Simulation summary

Calculations on Nb$_2$PdPt [#123] with LDA (remark: without LO-TO splitting) yield a highest Γ-point phonon frequency of 254 cm⁻¹.
Calculations on AgCuTi$_2$ [#99] with r²SCAN (remark: without LO-TO splitting) yield a highest Γ-point phonon frequency of 303 cm⁻¹.
Calculations on CuFePd$_2$ [#123] (uniaxial [001] strain of +0.75%) with EAM (force field) (remark: without LO-TO splitting) yield a highest Γ-point phonon frequency of 244 cm⁻¹.
With r²SCAN, we obtain for Al2TaC3 [P-3m1] (remark: without LO-TO splitting) a highest Γ-point phonon frequency of 683 cm⁻¹.
With GGA-PBEsol, we obtain for BaSe$_3$ (barium triselenide) [#113] (uniaxial [100] strain of +3.6%) (remark: without LO-TO splitting) a highest Γ-point phonon frequency of 242 cm⁻¹.
Calculations on SSnTe [#156] with rVV10 (remark: without LO-TO splitting) yield a highest Γ-point phonon frequency of 265 cm⁻¹.
With GGA-PBEsol, we obtain for NOSb [#24] (remark: without LO-TO splitting) a highest Γ-point phonon frequency of 827 cm⁻¹.
Calculations on Y2SbO2 [I4/mmm] with MACE-MPA-0 (machine-learned potential) (remark: without LO-TO splitting) yield a highest Γ-point phonon frequency of 508 cm⁻¹.